RPBE predicts that transgranular (lattice) diffusion of Mn in fcc Rh (remark: the same calculation in r2SCAN missed its lab check) has an activation energy for migration of the Mn–vacancy pair on Rh sites of 1.67 eV.